First-principles data

BaSrHf2O6 (space group P4/mmm), P4/mmm order with 67% unlike pairs by r²SCAN (remark: doubtful: it includes the strain energy of another functional's geometry) => energy relative to the P4/mmm ordering with 33% unlike pairs 2.019 meV/atom
RhVHf₂ (space group Cmmm, #65) by GGA-PBEsol (remark: doubtful) => energy relative to the P4/mmm ordering with 33% unlike pairs 14.90 meV/atom
NbFeBa₂O₆ (space group P4/mmm, #123), P4/mmm-ordered, unlike-pair fraction 67% by SevenNet-l3i5 (machine-learned potential) => energy relative to the P4/mmm ordering with 33% unlike pairs -7.730 meV/atom
BiBa₂ScO₆ (space group Fm-3m, #225), P4/mmm-ordered, unlike-pair fraction 100% by DFT-LDA (remark: doubtful: it includes the strain energy of another functional's geometry) => energy relative to the P4/mmm ordering with 33% unlike pairs -71.87 meV/atom
Ti₂SrBaO₆ (space group Fm-3m, #225) by GGA-PBEsol => energy relative to the P4/mmm ordering with 33% unlike pairs 6.445 meV/atom
Ti₂LaKO₆ (space group P4/mmm, #123), P4/mmm-ordered, unlike-pair fraction 67% by PET-OMAD-S (machine-learned potential) => energy relative to the P4/mmm ordering with 33% unlike pairs 1.784 meV/atom